RPBE gives the hcp Ru(0001) / 4 atomic planes of rock-salt TiN(001) / hcp Ru(0001) junction (listed from the bottom up, matched at 16:11:16 surface cells, strained by up to 2.1%, each crystal's close-packed rows turned from the last one's by 4° then 4°) (remark: the same calculation in r2SCAN missed its lab check; an idealized interface) a work of adhesion (between the TiN and the upper Ru) of 1.39 J/m². r2SCAN meta-GGA predicts that the contact between (111)-oriented fcc Cu and (0001)-oriented hcp Ru (the lowest in energy of 3 small samples, listed from the bottom up, matched at 13:12 surface cells, strained by up to 1.4%, each crystal's close-packed rows turned from the last one's by 16°, with about 25% of the atoms exchanged at random between the two interfacial planes) (remark: this method missed its lab check; the mixing is imposed, and needn't be stable) has a work of adhesion (between the lower Cu and the upper Ru, including the energy of unmixing) of 2.92 J/m². r2SCAN+rVV10 gives the CsCl-type NiAl(110) / one sheet of graphene / CsCl-type NiAl(110) junction (listed from the bottom up, matched at 8:18:8 surface cells, strained by up to 1.4%, close-packed rows parallel, taking the sheet's zigzag rows) (remark: the same calculation in r2SCAN missed its lab check; an idealized interface; a lower structure may exist) a work of adhesion (between the graphene and the upper NiAl) of 0.39 J/m². DFT (PBEsol) predicts that the coincidence interface of Al-terminated θ-CuAl2(001) with TiN(001) (matched at 1:4 surface cells, rotated by 0°, TiN strained by 0.3% and 0.3%) (remark: the same calculation in r2SCAN missed its lab check; an idealized interface) has a work of adhesion of 1.88 J/m² and a work of separation (each face keeping its interfacial atoms) of 1.88 J/m². RPBE gives the hcp Ru(0001) / 4 atomic planes of CsCl-type RuAl(110) / hcp Ru(0001) junction (listed from the bottom up, matched at 15:8:15 surface cells, strained by up to 2.6%, close-packed rows parallel) (remark: the same calculation in r2SCAN missed its lab check; an idealized interface) a work of adhesion (between the RuAl and the upper Ru) of 3.92 J/m². DFT (PBEsol) gives the hcp Ru(0001) / AlAu2-terminated P21/m AuAl(101) junction (listed from the bottom up, matched at 10:2 surface cells, strained by up to 2.7%, each crystal's close-packed rows turned from the last one's by 8°) (remark: the same calculation in r2SCAN missed its lab check; an idealized interface) a work of adhesion (between the lower Ru and the upper AuAl) of 3.40 J/m². RPBE predicts that the (0001)/(111)-oriented Re(hcp)/Rh(fcc) interface (listed from the bottom up, strained by up to 1.3%, close-packed rows parallel) (remark: the same calculation in r2SCAN missed its lab check; an idealized interface) has a work of adhesion (between the lower Re and the upper Rh) of 4.85 J/m². DFT (PBEsol) gives an hcp Ru(0001) interlayer of 7 atomic planes between fcc Rh(111) leads (listed from the bottom up, strained by up to 0.4%, close-packed rows parallel, the two leads twinned) (remark: the same calculation in r2SCAN missed its lab check; an idealized interface) a work of adhesion (between the Ru and the upper Rh) of 5.49 J/m². r2SCAN meta-GGA predicts that the hcp Ru(0001) / D513 Ni2Al3(11-20) junction (listed from the bottom up, matched at 11:2 surface cells, strained by up to 2.3%, each crystal's close-packed rows turned from the last one's by 2°) (remark: this method missed its lab check; an idealized interface) has a work of adhesion (between the lower Ru and the upper Ni2Al3) of 4.00 J/m². DFT (PBEsol) predicts that fcc-Cu(111)/rs-TiC(001)/fcc-Cu(111) with a 4-atomic-layer TiC film (listed from the bottom up, matched at 5:3:5 surface cells, strained by up to 1.8%, each crystal's close-packed rows turned from the last one's by 14° then 14°, the two leads aligned) (remark: the same calculation in r2SCAN missed its lab check; an idealized interface) has a work of adhesion (between the TiC and the upper Cu) of 2.17 J/m². RPBE predicts that the structure with 7 atomic layers of bcc molybdenum (110) sandwiched between fcc copper (111) leads (listed from the bottom up, matched at 10:8:10 surface cells, strained by up to 1.1%, each crystal's close-packed rows turned from the last one's by 6° then 6°, the two leads aligned) (remark: the same calculation in r2SCAN missed its lab check; an idealized interface) has a work of adhesion (between the Mo and the upper Cu) of 2.84 J/m². r2SCAN meta-GGA gives the CsCl-type RhAl(110) / 4 atomic planes of rock-salt TiN(001) / CsCl-type RhAl(110) junction (listed from the bottom up, matched at 7:10:7 surface cells, strained by up to 1%, each crystal's close-packed rows turned from the last one's by 9° then 9°) (remark: this method missed its lab check; an idealized interface) a work of adhesion (between the TiN and the upper RhAl) of 1.40 J/m². RPBE predicts that the (0001)/(111)-oriented Ru(hcp)/Ir(fcc) interface (listed from the bottom up, strained by up to 0.3%, close-packed rows parallel) (remark: the same calculation in r2SCAN missed its lab check; an idealized interface) has a work of adhesion (between the lower Ru and the upper Ir) of 4.62 J/m². r2SCAN meta-GGA predicts that the hcp Ru(0001) / Al-terminated θ-CuAl2(110) junction (listed from the bottom up, matched at 3:1 surface cells, strained by up to 2.3%, close-packed rows parallel) (remark: this method missed its lab check; an idealized interface) has a work of adhesion (between the lower Ru and the upper CuAl2) of 3.64 J/m². DFT (PBEsol) gives the coincidence interface of Al(111) with Al2-terminated α-Al2O3(0001) (matched at 3:1 surface cells, rotated by 30°, Al2O3 strained by 2.8% and 2.8%) (remark: the same calculation in r2SCAN missed its lab check; an idealized interface; the interface's composition is only metastable) a work of adhesion of 2.06 J/m². r2SCAN meta-GGA predicts that the hcp Ru(0001) / 12 atomic planes of O-terminated rutile RuO2(100) / hcp Ru(0001) junction (listed from the bottom up, matched at 12:5:12 surface cells, strained by up to 3%, close-packed rows parallel) (remark: this method missed its lab check; an idealized interface; a layer is distorted or partly rebuilt; a lower structure may exist) has a work of adhesion (between the RuO2 and the upper Ru) of 2.38 J/m². r2SCAN meta-GGA gives the bcc Mo(110) / P-3m1 Pt2Al3(11-20) junction (listed from the bottom up, matched at 11:2 surface cells, strained by up to 0.6%, each crystal's close-packed rows turned from the last one's by 9°) (remark: this method missed its lab check; an idealized interface) a work of adhesion (between the lower Mo and the upper Pt2Al3) of 3.19 J/m². RPBE predicts that the Ta-terminated rock-salt TaN(111) / bcc W(110) junction (listed from the bottom up, matched at 5:6 surface cells, strained by up to 1%, each crystal's close-packed rows turned from the last one's by 19°) (remark: the same calculation in r2SCAN missed its lab check; an idealized interface) has a work of adhesion (between the lower TaN and the upper W) of 4.86 J/m². r2SCAN meta-GGA gives the interface between bcc Mo(110) and CsCl-structured NiAl(110) (listed from the bottom up, matched at 6:4 surface cells, strained by up to 2.5%, each crystal's close-packed rows turned from the last one's by 16°) (remark: this method missed its lab check; an idealized interface) a work of adhesion (between the lower Mo and the upper NiAl) of 3.70 J/m². RPBE gives the stack of Ta-terminated rock-salt TaN(111) (bottom) and fcc Al(111) (top) (listed from the bottom up, matched at 13:16 surface cells, strained by up to 0.4%, each crystal's close-packed rows turned from the last one's by 14°) (remark: the same calculation in r2SCAN missed its lab check; an idealized interface) a work of adhesion (between the lower TaN and the upper Al) of 3.02 J/m². DFT (PBEsol) predicts that the bcc Mo(110) / D022 Al3Ta(112) junction (listed from the bottom up, matched at 12:3 surface cells, strained by up to 1%, close-packed rows parallel) (remark: the same calculation in r2SCAN missed its lab check; an idealized interface) has a work of adhesion (between the lower Mo and the upper Al3Ta) of 4.46 J/m². RPBE predicts that MnP-type NiSi(010) on both sides of 7 atomic planes of N-terminated rock-salt TiN(111) (listed from the bottom up, matched at 4:15:4 surface cells, strained by up to 3.7%, each crystal's close-packed rows turned from the last one's by 5° then 5°) (remark: the same calculation in r2SCAN missed its lab check; an idealized interface) has a work of adhesion (between the TiN and the upper NiSi) of 1.77 J/m². DFT (PBEsol) predicts that the Al-terminated θ-CuAl2(110) / 4 atomic planes of hcp Ti(0001) / Al-terminated θ-CuAl2(110) junction (listed from the bottom up, matched at 1:3:1 surface cells, strained by up to 3.7%, close-packed rows parallel) (remark: the same calculation in r2SCAN missed its lab check; an idealized interface) has a work of adhesion (between the Ti and the upper CuAl2) of 3.62 J/m². r2SCAN meta-GGA predicts that the coincidence interface of Ru(0001) with N-terminated WC-type TaN(0001) (matched at 16:13 surface cells, rotated by 13.9°, TaN strained by 2.2% and 2.2%) (remark: this method missed its lab check; an idealized interface; the parted face is only metastable) has a work of adhesion of 3.05 J/m². r2SCAN meta-GGA predicts that the coincidence interface of Si-terminated CoSi2(111) with Ru(0001) (matched at 7:13 surface cells, rotated by 5.2°, Ru strained by 2% and 2%) (remark: this method missed its lab check; an idealized interface) has a work of adhesion of 3.85 J/m². r2SCAN meta-GGA gives the C40 TaSi2(0001) / 7 atomic planes of Ta-terminated rock-salt TaN(111) / C40 TaSi2(0001) junction (listed from the bottom up, matched at 3:7:3 surface cells, strained by up to 0.4%, each crystal's close-packed rows turned from the last one's by 17° then 17°) (remark: this method missed its lab check; an idealized interface) a work of adhesion (between the TaN and the upper TaSi2) of 4.83 J/m². RPBE predicts that the fcc Cu(111) / CrB-type ZrAl(001) junction (listed from the bottom up, matched at 20:6 surface cells, strained by up to 1.1%, each crystal's close-packed rows turned from the last one's by 2°) (remark: the same calculation in r2SCAN missed its lab check; an idealized interface) has a work of adhesion (between the lower Cu and the upper ZrAl) of 2.25 J/m². DFT (PBEsol) gives the C11b MoSi2(110) / CsCl-type IrAl(110) junction (listed from the bottom up, matched at 8:11 surface cells, strained by up to 2%, each crystal's close-packed rows turned from the last one's by 13°) (remark: the same calculation in r2SCAN missed its lab check; an idealized interface) a work of adhesion (between the lower MoSi2 and the upper IrAl) of 3.18 J/m². r2SCAN meta-GGA predicts that the C40 TaSi2(0001) / 7 atomic planes of N-terminated rock-salt TiN(111) / C40 TaSi2(0001) junction (listed from the bottom up, matched at 3:7:3 surface cells, strained by up to 3%, each crystal's close-packed rows turned from the last one's by 17° then 17°) (remark: this method missed its lab check; an idealized interface) has a work of adhesion (between the TiN and the upper TaSi2) of 2.74 J/m². DFT (PBEsol) gives the C40 NbSi2(0001) / 7 atomic planes of Ta-terminated rock-salt TaN(111) / C40 NbSi2(0001) junction (listed from the bottom up, matched at 3:7:3 surface cells, strained by up to 0.6%, each crystal's close-packed rows turned from the last one's by 17° then 17°) (remark: the same calculation in r2SCAN missed its lab check; an idealized interface) a work of adhesion (between the TaN and the upper NbSi2) of 4.84 J/m². r2SCAN meta-GGA gives Ir(111) under a methylated silica monolayer that faces it with 2 methyl groups and 2 hydroxyl groups per Si8O12 cell (a model of a low-k dielectric) (remark: not checked against measurements; an idealized interface) a work of adhesion of 0.072 J/m². r2SCAN+rVV10 gives the coincidence interface of Cu(111) with bcc Ta(110) (matched at 14:10 surface cells, rotated by 10.2°, Ta strained by 3.1% and -2.7%) (remark: the same calculation in r2SCAN missed its lab check; an idealized interface) a work of adhesion of 4.08 J/m².